Simulation summary

Calculations on trigonal GeSi₅ [P3m1] with LDA yield a computed bandgap of 0.41 eV. With revPBE, we obtain for cubic TlO₄Cl [F4̄3m] (biaxial ε∥ = +2.25%, (110) plane) (remark: doubtful) a CBM effective mass of 0.84 m_0. With PBE+D3(BJ), we obtain for trigonal GeSSe [P3m1] (under uniaxial strain of +0.5% in the [11̄00] direction) a ⟨ε⊥⟩ of -0.145 %. With HSEsol, we obtain for orthorhombic Ti₂Mg₃O₇ [Cmc2₁] a computed direct band gap of 4.426 eV. Calculations on half-Heusler BiMgLi with r²SCAN yield a lowest zone-center optical phonon frequency (negative if imaginary) of 200.3 cm⁻¹. Calculations on tetragonal HgPbSSe [P4/mmm] with PBEsol yield a D_calc of 8.886 g cm⁻³, a mean NN distance of 2.872 Å, a cell length a of 4.062 Å, a c-axis length of 5.876 Å and an average distance from the Hg site to its 6 nearest neighbors of 2.894 Å. Calculations on hexagonal MoWS₂Se₂ [P6̄m2] with GFN1-xTB (tight binding) (remark: doubtful: it relaxed to a cell whose proportions differ from the given one's by over 8%) yield a lowest zone-center optical phonon frequency (negative if imaginary) of 24.30 cm⁻¹. With LDA, we obtain for tetragonal ZnMgNa₂As₂ [P4̄m2] a heat of formation of -0.54 eV per atom. Calculations on tetragonal Ni₆CoPt [P4/mmm] with LDA yield a DOS near EF (about ±0.2 eV) of 1.450 states/eV per atom, a spin polarization around the Fermi energy of -71.06 % and a highest spin moment of any atom of 1.800 μB. With PBE, we obtain for monoclinic Ta₄Fe₂S₅Se₅ [Cm] (FM) (remark: doubtful: it includes the strain energy of another functional's geometry) a heat of formation of -0.79 eV per atom. With HSE06, we obtain for GaInPSb [Pmm2] (remark: doubtful: the step to a band edge, which was taken from another method's bands, may not hold here) a computed bandgap of 0.00 eV. With PET-OMat-S (machine-learned potential), we obtain for GdYPt2Pb2 [R3m] a lowest zone-center optical phonon frequency (negative if imaginary) of 40.81 cm⁻¹. Calculations on hexagonal Sn₂CdAu [P6̄m2] (P6̄m2 configuration, 75% heteroatomic pairs) with PBE yield a heat of formation of -0.07 eV per atom. With PET-OMat-S (machine-learned potential), we obtain for hexagonal NbTaP₂ [P6̄] a heat of formation of -0.39 eV per atom. Calculations on tetragonal Co₄RuSi₁₀ [I4/mmm] with PET-OMat-S (machine-learned potential) yield an arithmetic mean of the Voigt and Reuss shear moduli of 66.46 GPa, a Young's modulus (Voigt–Reuss–Hill average) of 175.7 GPa, an elastic tensor component C11 of 244.8 GPa, an elastic tensor component C12 of 102.0 GPa, an elastic tensor component C13 of 140.3 GPa and an elastic tensor component C33 of 226.0 GPa. With HSE06, we obtain for NiAs-type FeSe a highest spin moment of any atom of 3.525 μB.